DFT results

According to transition-state theory on optB88-vdW//r2SCAN+rVV10 (no better than guessing on published processes), the initial uptake of (1-ethyl-1,4-cyclohexadiene)(ethylbenzene)ruthenium with no inhibitor on Si(100)-(2×1), with one Cl on each dimer atom versus amorphous SiO2 with 4.1 OH per nm² (precursor at 10 Pa) (remark: r2SCAN+rVV10 missed its lab check on sticking probabilities; first steps on ideal surfaces, not a film's selectivity; one patch of a glass that a learned potential made; the reference surface relaxed to a lower form; the slab has a lower form; this approach missed its lab check on selectivity; uptake on Cl-terminated Si may be too low; uptake on SiO2 is rough) has a log10 uptake rate ratio (Cl-terminated Si/SiO₂) at 150 °C of -16.7.